Al vacancy diffusion along the Σ3(111)[1-10] symmetric tilt grain boundary in CsCl-type IrAl by GGA-PBEsol (remark: not checked against measurements) → segregation energy of the defect from the IrAl lattice interior (negative = trapped at the boundary) 1.70 eV